| Formula | Space group | System | Theory | Remark | ΔE_sub [eV] |
|---|---|---|---|---|---|
| MgAu5Bi | P4/mmm, no. 123 | Ag replacing Au (AgAu) (12-fold site), 1 out of 20 | PET-OMat-S (machine-learned potential) | - | 0.2 |
| Zr6RhSn | Pm-3, no. 200 | Cu replacing Rh (CuRh), 1 out of 4 | HSE06 | doubtful: it includes the strain energy of another functional's geometry | 1.5 |
| Mg3ZrCu8 | P3m1, no. 156 | Co replacing Cu (CoCu) (site 1 of 4), 1 out of 24 | PBEsol | - | 0.8 |
| MnNi6Ga | P4/mmm, no. 123 | Cu replacing Ni (CuNi) (next to 4 Mn and 8 Ni), 1 out of 24 | r²SCAN+rVV10 | doubtful: it includes the strain energy of another functional's geometry | 0.3 |
| Ta2CN | P-6m2, no. 187 | S replacing C (SC), 1 out of 8 | PET-OMAD-S (machine-learned potential) | - | -1.2 |
| YRh6Si4 | P-6m2, no. 187 | Fe replacing Rh (FeRh) (4-fold site), 1 out of 18 | SevenNet-l3i5 (machine-learned potential) | - | 1.0 |
| Sr3B2O6 | R-3c, no. 167 | Ge replacing B (GeB), 1 out of 8 | rev-vdW-DF2 | doubtful: it includes the strain energy of another functional's geometry | 4.3 |
| tetragonal SiS2 | I-42d | In substituting for Si, 1 in 16 | MACE-MPA-0 (machine-learned potential) | - | 1.1 |
| In3Al2Sb5 | R3m | Si substituting for Al (site 2 of 2), 1 in 8 | SevenNet-l3i5 (machine-learned potential) | - | 1.0 |
| α-MoB2 | - | Gd replacing Mo (GdMo), 1 out of 8 | rMS-RPBEl | - | -1.1 |
| TiZrTaSe6 | - | Sn substituting for Ti in a sheet, 1 in 4 | r²SCAN | - | 2.9 |
| LaAg6Al2 | P4/mmm, no. 123 | Ga replacing Al (GaAl), 1 out of 8 | PET-OMat-S (machine-learned potential) | - | -0.1 |
| L21 TiCo2Al | - | Re replacing Al (ReAl), 1 out of 8 | PET-OMat-S (machine-learned potential) | - | 2.4 |
| beta′-MoO3 | P21/c | Ir substituting for Mo (site 1 of 2), 1 in 8 | HSE06 | doubtful | 6.9 |
| Ga2Al3BAs6 | Cm, no. 8 | Cd replacing Al (CdAl) (site 3 of 3), 1 out of 18 | r²SCAN+D4 | - | 1.5 |
| Ru6NiAl7 | R-3, no. 148 | Ge replacing Al (GeAl) (next to 1 Ni and 7 Ru), 1 out of 14 | r²SCAN+SOC | doubtful: it includes the strain energy of another functional's geometry | 0.6 |